{"compound": "PtSiS", "space_group": "Pca2₁", "method": "r2SCAN", "strongest Raman line [cm-1]": 378, "strongest Raman line percent of area": 22, "strongest Raman line efficiency [×10⁻⁹ per cm per sr]": 1400, "total Raman efficiency [×10⁻⁹ per cm per sr]": 6000, "mean electronic permittivity": 13.57}
{"compound": "ZnCdS₂", "space_group": "P4̄m2", "method": "r2SCAN", "remark": "signs depend on the cell's orientation", "piezoelectric stress coefficient (e15) [C/m²]": -0.26, "piezoelectric stress coefficient (e31) [C/m²]": -0.19}